Calculated properties

At the RPBE//rev-vdW-DF2 level, CCN on Co/Si-terminated CoSi(100) (remark: the same calculation in rev-vdW-DF2 missed its lab check) shows a formation energy (against CH4(g), NH3(g) and H2(g)) of 5.08 eV. At the rev-vdW-DF2 level, NH2N* on Cu(111) (remark: this method missed its lab check) shows a formation energy (against NH3(g) and H2(g)) of 2.17 eV. At the optB88-vdW//rev-vdW-DF2 level, cyclo[CH2CH2CH2CH2CH2CH]* on Mo(321) (remark: the same calculation in rev-vdW-DF2 missed its lab check) shows a formation energy (against CH4(g) and H2(g)) of 3.13 eV. According to HSE06 (relaxed in HSE06), nitrogen incorporated in place of oxygen in an amorphous Ga-Zn-O network (Ga-to-Zn ratio of 5 to 1) (O site with bond lengths of 1.90, 1.92 Å (O–Ga) and 2.01, 2.12 Å (O–Zn) before defect formation, εF at the CBM, μ = ½E(N2) and ½E(O2)) (remark: a learned potential made the glass; not checked against measurements, and a related check on crystals missed; one site in one model) has a formation energy (charge +1) of 6.28 eV, a formation energy (charge 0) of 4.90 eV and a formation energy (charge -1) of 3.13 eV. According to HSE06 hybrid DFT, chlorine incorporated in place of oxygen in an amorphous In-Ga-O network (In-to-Ga ratio of 1 to 1) (O site originally coordinated by two Ga (1.84, 1.86 Å) and one In (2.08 Å), Fermi level at the CBM, referenced to ½Cl2 and ½O2) (remark: a learned potential made the glass; not checked against measurements; one site in one model; the ion has left its site, so it's more like an interstitial near a neutral vacancy) has a formation energy (charge -1) of 4.07 eV. According to HISS, a single O2 molecule in an interstitial position in amorphous 1:2 Ga-Zn oxide (next to a void, where at charge 0 it settles as triplet-state O2, both O atoms lacking metal bonds, Fermi level at the bottom of the conduction band, O2 gas as the reference state) (remark: a learned potential made the glass; not checked against measurements, and a related check on crystals missed; without dispersion; one site in one model) has a formation energy (charge 0) of 1.02 eV and a formation energy (charge -2) of -1.10 eV. According to r2SCAN meta-GGA, hydrogen interstitial close to the amorphous HfO2/amorphous SiO2 interface (within amorphous SiO2, 0.8 Å off interface 1, attached to 1 O in charge state q = +1, to 1 Hf in charge state q = -1, electron chemical potential at the VBM of a-HfO2, H2 molecules as reference) (remark: one site in one model; includes a wider rearrangement of the stack; not converged with the cell's size; not checked against measurements) has a formation energy (charge -1) of 3.49 eV. According to rev-vdW-DF2, adsorbed Ta(HBr)NBr on ε-TaN(10-11) (N termination) (remark: this method missed its lab check; some starts fell apart, so it may be short-lived) has a formation energy (against Ta(s), HBr(g), NH3(g) and H2(g)) of -3.55 eV. At the HSE06 hybrid DFT level, O_i defect in amorphous In-Zn oxide, cation ratio In:Zn = 1:5 (at a site where it rests at charge 0 as a peroxide ion, with O bonded to Zn at 1.99 Å, In at 2.21 Å, and O bonded to Zn at 2.03 Å, In at 2.20 Å, In at 2.47 Å, Fermi level at the conduction band minimum, against ½O2) (remark: a learned potential made the glass; not checked against measurements, and a related check on crystals missed; a single hole may be bound too weakly; one site in one model; includes a lasting rearrangement of the glass) shows a formation energy (charge -1) of 0.43 eV. At the r²SCAN+rVV10//rev-vdW-DF2 level, AlClF on Al/Co-terminated CoAl(110) (remark: the same calculation in rev-vdW-DF2 missed its lab check; the slab's lower magnetic state isn't used) shows a formation energy (against Al(s), HCl(g), HF(g) and H2(g)) of -4.30 eV. According to rev-vdW-DF2, Al(CH3CH(CH3)O)I adsorbed on Al-terminated γ-TiAl(110) (remark: this method missed its lab check) has a formation energy (against Al(s), CH4(g), H2O(g), HI(g) and H2(g)) of -1.71 eV. At the HSE06 (relaxed in HSE06) level, N occupying the oxygen site in amorphous 3:1:1 In-Ga-Zn oxide (on O site, pre-defect bond distances to Zn/In/In = 1.91/2.02/2.03 Å, EC − EF = 0, w.r.t. ½N2 and ½O2) (remark: a learned potential made the glass; not checked against measurements, and a related check on crystals missed; one site in one model) shows a formation energy (charge +1) of 5.11 eV, a formation energy (charge 0) of 4.70 eV and a formation energy (charge -1) of 4.10 eV. According to rev-vdW-DF2, CCHCHCCHC* on Ru(0001) (remark: this method missed its lab check) has a formation energy (against CH4(g) and H2(g)) of 5.24 eV. According to RPBE//rev-vdW-DF2, CH2NCC on Ni/Si-terminated NiSi(111) (remark: the same calculation in rev-vdW-DF2 missed its lab check) has a formation energy (against CH4(g), NH3(g) and H2(g)) of 6.03 eV. According to HSE06 (relaxed in HSE06), the V_O-2H complex in a-InGaZnO with In:Ga:Zn = 4:2:3 (averaged over sites, Fermi level at EC, chemical potentials from ½O2 and ½H2) (remark: a learned potential made the glass; not checked against measurements) has a formation energy (charge +2) of 2.28 eV and a formation energy (charge 0) of 3.81 eV. According to r²SCAN+rVV10//rev-vdW-DF2, Ir(PF3) adsorbed on Al/Ir-terminated IrAl(110) (remark: the same calculation in rev-vdW-DF2 missed its lab check) has a formation energy (against Ir(s), HF(g), PH3(g) and H2(g)) of -2.01 eV.